amorphous InGaZnO_x (In/Ga/Zn molar ratio 3/2/1), O atom (neighbours Ga at 1.86 Å (which has 4 O), In at 2.16 Å (5 O), In at 2.46 Å (6 O); 2.06 Å from the defect) at an O vacancy (charge +2; the missing O was bonded to 2 In and 1 Ga; nearest metals Ga at 2.1 Å, In at 2.4 Å, In at 2.4 Å, In at 3.5 Å and Ga at 3.7 Å), broadening of 1 eV, energy axis shifted so the ZnO peak matches experiment / LAK with a full core hole on r2SCAN geometries (remark: such values missed their lab check; a learned potential made the glass) / onset energy of the oxygen K-edge NEXAFS spectrum at the 0.25 Mb level 531.10 eV / normalized first moment of the O K-edge XAS spectrum over 528–548 eV 538.24 eV / position of the 1st of 2 absorption peaks at the O K edge 533.3 eV / hν at the 2nd of 2 O K-edge absorption maxima 543.0 eV
a-GaZnO (Ga:Zn = 1:5), O atom (bonded to 2 Ga and 1 Zn; 3.10 Å from the defect) at interstitial H (charge +1; as a hydroxyl; nearest metals Ga at 2.5 Å, Zn at 2.6 Å, Zn at 2.9 Å, Zn at 2.9 Å and Zn at 3.0 Å) / DFT-r2SCAN (remark: not checked against measurements; a learned potential made the glass; without the cell's charged background, about 0.2 eV higher per unit of positive charge; with the core hole its sign may differ) / O 1s BE shift (initial state only) vs. mean O BE of the defect-free film 0.55 eV / initial-state ΔBE(O 1s) vs. the same atom without the defect 0.23 eV
gas-phase dissociative electron attachment e⁻ + Se(OiPr)2 → Se(OiPr) + OiPr⁻ / B2GP-PLYP-D3(BJ)//ωB97X-D3(BJ) (remark: not checked against measurements) / reaction threshold energy from thermochemistry at 0 K 0.71 eV
otherwise clean GaN(10-10), reaction N2H4(g) + CH3* → N2H3* + CH4(g) (exchange with a surface group; the molecule's H atom bonds to the surface group's C atom, and the rest of the molecule stays on the surface) at a surface Ga atom, a neighbouring N bears H, 1.32 nm² cell / r2SCAN+rVV10 (remark: not checked against measurements) / energy barrier measured from the adsorbed state 2.01 eV / transition-state energy relative to the separated reactants -0.17 eV / reverse barrier from the adsorbed products 0.82 eV
splitting of SiBr(CH3)2* into co-products SiBrCH3* and CH3* on the (110) face of tungsten / RPBE//rev-vdW-DF2 (remark: not checked against measurements) / reaction energy at infinite separation of the adsorbed species 0.25 eV
a-InZnO (In:Zn = 1:2), O atom (bonded to 2 In and 2 Zn at 1.93 to 2.35 Å), quenched, defect-free, sample ID 3 / DFT-r2SCAN (remark: such values missed their lab check; a learned potential made the glass) / ¹⁷O NMR quadrupolar coupling parameter C_Q 1.60 MHz / η (EFG) 0.51
distorted, bare (100) slab of cubic TaN, C atom (bonded to 3 H and Al) of intact adsorbed AlMe2Cl, adsorbed at a surface density of 0.65 × 10¹⁴ per cm² / r2SCAN ΔSCF on r2SCAN+rVV10 geometries (remark: its lab check passed, but had no case like this; the thin slab distorts; the surface is metastable, as it has a lower form; the slab is probably too thin, so it may be 0.4 eV off; the hole is probably overscreened in this small cell) / BE(C 1s) relative to the Fermi edge with single-line experimental calibration 284.62 eV
Nd-doped polar orthorhombic HfO2 (Pca2₁) with Nd on 6.25% of cation sites and charge-compensating vacancies on 1.56% of O sites, (111) epitaxial film, biaxial strain of -2%, alloy modelled by one Hf30Nd2O63 SQS, spatially uniform switching where the spacer layers turn polar and the polar layers turn into spacers / DFT-r2SCAN (remark: not checked against measurements) / switching barrier E_b 63.8 meV per formula unit / energy of the switched state relative to the initial state, with the dopant sites unchanged 26.5 meV per formula unit / c-axis spontaneous polarization, half the polarization change on switching 49.9 μC cm⁻²